compound; case; theory; remark; free energy of reaction ΔG_r (T = 25 °C) [kJ mol⁻¹]
conversion of Si(OH)2(CH3)(OSiH3) and HF to CH4 and SiF(OH)2(OSiH3) in an aqueous medium; 1 M in pure H2O, no dissociation, no explicit solvent waters; DLPNO-CCSD(T)/CBS//B3LYP-D4 plus ωB97M-V/SMD solvation; "checked against only a few measurements; the continuum hydrates HF too weakly"; -134.4
conversion of NH3 and SiF2(OH)(OSiH3) to SiF2(OH)(NH2) and SiH3(OH) in an aqueous medium; 1 M in pure H2O, no dissociation, no explicit solvent waters; DLPNO-CCSD(T)/CBS//B3LYP-D4 plus ωB97M-V/SMD solvation; checked against only a few measurements; 42.2
conversion of SiH(OH)(NH2)(SiH3) and H2O to Si(OH)2(NH2)(SiH3) and H2 in an aqueous medium; 1 M in pure H2O, no dissociation, no explicit solvent waters; DLPNO-CCSD(T)/CBS//B3LYP-D4 plus ωB97M-V/SMD solvation; checked against only a few measurements; -85.0
aqueous reaction between Si(CH3)3(OSi(OH)3) and NH2OH yielding Si(CH3)3(ONH2) plus Si(OH)4; 1 M in pure H2O, no dissociation, no explicit solvent waters; PBE0-D3(BJ)/SMD//B3LYP-D4; checked against only a few measurements; 17.8